Compound  Space group  Method  Remark  Alloy formation enthalpy from the P-1 parent compounds Zn2As2O7 and Cd2As2O7 [meV per atom]
ordered Zn0.5Cd1.5As2O7  P1  PBEsol  doubtful: the cell and its end members may not have kept one structure  0.239
ordered Zn1.5Cd0.5As2O7  P1  r2SCAN  doubtful: the cell and its end members may not have kept one structure  3.144